Crystal  System  Method  Remark  Thermochemical threshold E_th(0 K) [eV]
electron-induced loss of a singly charged chlorine cation from gas-phase WCl2Br leaving neutral WClBr and 2 free electrons  -  B2GP-PLYP-D3(BJ)//ωB97X-D3(BJ)  not checked against measurements; a ground state's spin is unsure  17.39
gas-phase ion-pair formation e⁻ + SiF3(NEtMe) → SiF2(NEtMe)⁺ + F⁻ + e⁻  -  PBE0-D3(BJ)//ωB97X-D3(BJ)  not checked against measurements  10.60
formation of the AsH3⁺/CoCl2⁻ ion pair in electron collisions with free CoCl2(AsH3) molecules  -  CCSD(T)//ωB97X-D3(BJ)  not checked against measurements  7.73
the gas-phase dissociative electron attachment e⁻ + PHMe → PH⁻ + CH3  -  B2GP-PLYP-D3(BJ)//ωB97X-D3(BJ)  not checked against measurements  1.88
AsFBr⁺ + F + 2e⁻ channel in electron ionization of gaseous AsF2Br  -  r²SCAN-D4//ωB97X-D3(BJ)  not checked against measurements  13.39
gas-phase ion-pair dissociation e⁻ + MoSF2 → MoSF⁺ + F⁻ + e⁻  -  PBE0-D3(BJ)//ωB97X-D3(BJ)  not checked against measurements  10.48
SiCl2⁺ + O + 2e⁻ channel in electron ionization of gaseous SiOCl2  -  B2GP-PLYP-D3(BJ)//ωB97X-D3(BJ)  not checked against measurements  14.97
gas-phase dissociative ionization e⁻ + SiH2(OMe) → SiH2⁺ + OCH3 + 2 e⁻  -  CCSD(T)//ωB97X-D3(BJ)  not checked against measurements  12.83
the gas-phase dissociative electron attachment e⁻ + Sr(allyl) → Sr + allyl⁻  -  ωB97M-V//ωB97X-D3(BJ)  not checked against measurements  0.96
gas-phase dissociative ionization e⁻ + MeSO3H → CH3SO3 + H⁺ + 2 e⁻  parent molecule: methanesulfonic acid  ωB97M-V//ωB97X-D3(BJ)  not checked against measurements  18.06
gas-phase ion-pair formation e⁻ + AlH2(nPr) → AlH2⁻ + nPr⁺ (rearranged) + e⁻  -  PBE0-D3(BJ)//ωB97X-D3(BJ)  not checked against measurements  9.31
reaction CF3OCHF2(g) + e⁻ → CHF2O⁻(g) + CF3(g)  parent molecule: difluoromethyl trifluoromethyl ether  ωB97M-V//ωB97X-D3(BJ)  not checked against measurements  0.79
gas-phase ion-pair formation e⁻ + imidazole → C3H3N2⁺ (SMILES C1=CN=C[N]1) + H⁻ + e⁻  -  B2GP-PLYP-D3(BJ)//ωB97X-D3(BJ)  not checked against measurements  13.14
gas-phase ion-pair formation e⁻ + Al(dmae) → Al⁺ + dmae⁻ + e⁻  dmae: 2-dimethylaminoethoxo  r²SCAN-D4//ωB97X-D3(BJ)  not checked against measurements  9.56
gas-phase dissociative ionization e⁻ + AsH(OMe) → As(OMe) + H⁺ + 2 e⁻  -  ωB97M-V//ωB97X-D3(BJ)  not checked against measurements  16.30
electron-induced loss of a singly charged hydrogen cation from gas-phase TiH2F2 leaving neutral TiHF2 and 2 free electrons  -  PBE0-D3(BJ)//ωB97X-D3(BJ)  not checked against measurements  15.91
gas-phase ion-pair formation e⁻ + ZnH(OEt) → ZnH⁻ + OEt⁺ (rearranged) + e⁻  -  CCSD(T)//ωB97X-D3(BJ)  not checked against measurements  9.40
Ti–I bond scission on electron attachment to gas-phase TiI giving Ti⁻ and neutral I  -  PBE0-D3(BJ)//ωB97X-D3(BJ)  not checked against measurements; includes a large, rough spin-orbit shift  2.95
gas-phase dissociative electron attachment e⁻ + Hdmae → NMe2⁻ + CH2CH2OH  parent molecule: 2-dimethylaminoethanol  B2GP-PLYP-D3(BJ)//ωB97X-D3(BJ)  not checked against measurements  2.86
the gas-phase dissociative ionization e⁻ + Mo(NtBu)2Br → Mo(NtBu)Br + NtBu⁺ (rearranged) + 2 e⁻  -  ωB97M-V//ωB97X-D3(BJ)  not checked against measurements  10.31
gas-phase ion-pair formation e⁻ + nBuNH2 → nPr⁻ + CH2NH2⁺ + e⁻  parent molecule: butylamine  r²SCAN-D4//ωB97X-D3(BJ)  not checked against measurements  9.72
gas-phase ion-pair dissociation e⁻ + TeF3 → TeF2⁺ + F⁻ + e⁻  -  CCSD(T)//ωB97X-D3(BJ)  not checked against measurements  9.11
dissociation of an isolated LuI2 molecule into LuI and I⁻ upon capture of a free electron  -  B2GP-PLYP-D3(BJ)//ωB97X-D3(BJ)  not checked against measurements  0.09
gas-phase ion-pair formation e⁻ + IrCp(CO)(NCMe) → IrCp(CO)⁻ + MeCN⁺ + e⁻  NCMe: acetonitrile  ωB97M-V//ωB97X-D3(BJ)  not checked against measurements  11.91
gas-phase dissociative ionization e⁻ + Si(nPr)Cl3 → Si(nPr)Cl2 + Cl⁺ + 2 e⁻  -  r²SCAN-D4//ωB97X-D3(BJ)  not checked against measurements  17.70
gas-phase ion-pair dissociation e⁻ + SiHF → SiF⁺ + H⁻ + e⁻  -  B2GP-PLYP-D3(BJ)//ωB97X-D3(BJ)  not checked against measurements  9.88
gas-phase dissociative ionization e⁻ + PdCp → Pd⁺ + Cp + 2 e⁻  -  r²SCAN-D4//ωB97X-D3(BJ)  not checked against measurements; a structure keeps a stray imaginary mode  10.44
formation of the H2O⁺/W(CO)5⁻ ion pair in electron collisions with free W(CO)5(OH2) molecules  -  B2GP-PLYP-D3(BJ)//ωB97X-D3(BJ)  not checked against measurements  11.29
dissociation of an isolated WCl5(NH2) molecule into WCl4(NH2) and Cl⁻ upon capture of a free electron  -  B2GP-PLYP-D3(BJ)//ωB97X-D3(BJ)  not checked against measurements  -1.40
gas-phase dissociative ionization e⁻ + AsH(NHMe)2 → As(NHMe)2⁺ + H + 2 e⁻  -  B2GP-PLYP-D3(BJ)//ωB97X-D3(BJ)  not checked against measurements  8.66
gas-phase dissociative electron attachment e⁻ + InMeCl2 → InMeCl⁻ + Cl  -  B2GP-PLYP-D3(BJ)//ωB97X-D3(BJ)  not checked against measurements  1.78
gas-phase dissociative electron attachment e⁻ + AlMe3(NH3) → AlMe3⁻ + NH3  -  PBE0-D3(BJ)//ωB97X-D3(BJ)  not checked against measurements  0.99